DFT results

compound; space group; method; result
TiMnRhGa; I-4m2; DFT (r2SCAN); "shortest Mn–Ga bond length 2.65 Å; shortest Ti–Mn bond length 2.65 Å; shortest Ti–Rh bond length 2.65 Å"
CaRhSn5; P4/mmm; DFT (r2SCAN); maximum ρλ over the transport axes 22.1 ×10⁻¹⁶ Ω m²